the dissociation of adsorbed CH3NHCH2CH into adsorbed CH3NCH2CH and H on the Ni/Si-terminated NiSi(111) surface was studied in rev-vdW-DF2 (remark: this method missed its lab check; the surface itself rearranges; the barrier may be far too high, as the path may not begin at the reactant's lowest pose), where its forward activation barrier from the adsorbed reactant equals 0.97 eV.
Within r²SCAN, Ta at the Rh(111)/α-quartz SiO2(0001) coincidence interface with O-terminated SiO2 (area per solute 0.81 nm², supercell with 13:4 surface cells, rotation angle 13.9°, in-plane strains in SiO2 of -1.5% and -1.5%) (remark: this method missed its lab check; an idealized interface, with no sites tried inside the SiO2; the host has moments that may be an artifact; the fracture surfaces are metastable; the bare oxygen-rich face may have a lower form) is found to have a free-surface minus interface segregation energy per solute atom (Rice-Wang, negative = embrittling), with the solute on the Rh fracture surface of 1.83 eV and a change in work of separation per unit area (solute on the Rh fracture surface) of 0.36 J/m².
Within r²SCAN+rVV10//rev-vdW-DF2, the reaction Al(CH2CHCH2)(CH3)* → Al(CH3)* + CH2CHCH2* on Al/Co-terminated CoAl(110) (remark: this method puts whole depositions too far uphill; the slab's lower magnetic state isn't used) is found to have a ΔE_rxn (species adsorbed separately) of -0.21 eV.
Within rev-vdW-DF2, the band of the antisymmetric C-H stretch of CH3 bonded to C (4 modes per cell) at the reacting site after the step O-H* + O-Hf(NEtMe)3* → (O)2Hf(NEtMe)2* + HNEtMe (earlier: Hf(NEtMe)4 binds at O-H and loses NEtMe as HNEtMe) on a-SiO2 (4.1 OH/nm²) (1.5 nm² surface cell) (remark: such values missed their lab check in r2SCAN+rVV10; one small patch, and a learned potential made the glass; the product may have lower forms) is found to have an intensity-weighted harmonic frequency ΣI_iω_i/ΣI_i of 3013 cm^-1.
Within r²SCAN+rVV10, a Ru atom (in O3Ru; bonded to 3 O, and to 2 Si of the surface) of reacted RuO4 (split into O2Ru (on Si) and 2 × O (on Si)) on hydrogen-passivated Si(100)-2×1 surface with a single H on every dimer atom (0.85 nm⁻² coverage) (remark: other products may be lower) is found to have a smallest bonded Ru–O distance of 2.06 Å, a largest bond length d(Ru–O) of 2.32 Å, a d_min(Ru_ads–Si_surf) of 2.30 Å, a d_max(Ru–Si) to the surface of 2.45 Å and a z coordinate relative to the highest non-hydrogen atom of the slab without adsorbate of -0.4 Å.
Within optB88-vdW//r²SCAN+rVV10, the reaction O-H* + Ru(EtCp)2 → O-Ru(EtCp)* + EtCpH (Ru(EtCp)2 = bis(ethylcyclopentadienyl)ruthenium) at a full inhibitor layer of butanethiol (bound by BuSH + OH* → C4H9S* + H2O; 2.7 per nm²), less one molecule per cell, on amorphous TiO2 surface with an OH density of 4.1 nm⁻² (surface cell area 1.46 nm²) (remark: not checked against measurements; one patch of a glass that a learned potential made) is found to have a transition-state energy referenced to the reactants at infinite separation of 0.87 eV, an activation energy from the adsorbed state of 1.96 eV, a shift of the transition-state energy by the inhibitor, inhibited less uninhibited surface, each at its best site of 0.84 eV, a final-state energy with products adsorbed, relative to reactants at infinite separation of -0.69 eV and an overall reaction energy, separated reactants to separated products of 0.99 eV.
The reaction Hf(NMe2)4 → Hf(NMe2)3* + NMe2* (Hf(NMe2)4 = tetrakis(dimethylamido)hafnium) at a full inhibitor layer of hexanethiol (bound by HexSH → C6H13S* + ½ H2; 6.1 per nm²) on bare W(110) (1.48 nm² cell, gas at 10 Pa) was studied in transition-state theory on rev-vdW-DF2//r²SCAN+rVV10 (remark: not checked against measurements; from a constrained structure, not a true saddle; the final products' energy is unknown; the inhibitors move aside, over an unknown barrier; with estimated vibrations), where its log10 of the net rate per site in s⁻¹ at 150 °C, for this reaction in the absence of competing ones equals -161.0, its log10 of the net rate per site in s⁻¹ at 250 °C, for this reaction in the absence of competing ones equals -131.5 and its log10 of the net rate per site in s⁻¹ at 350 °C, for this reaction in the absence of competing ones equals -111.5.
Within harmonic transition-state theory on optB88-vdW//rev-vdW-DF2, the reaction NH* → H* + N* on N/Ti-terminated TiN(100) (remark: the same calculation in rev-vdW-DF2 missed its lab check on barriers) is found to have a log10 of the forward rate constant in s⁻¹ at 200 °C of -12.9, a log10 of the forward rate constant in s⁻¹ at 300 °C of -8.5, a log10 of the forward rate constant in s⁻¹ at 400 °C of -5.4 and a log10 of the site-normalized backward rate constant in s⁻¹ at unit coverages, 300 °C of 4.7.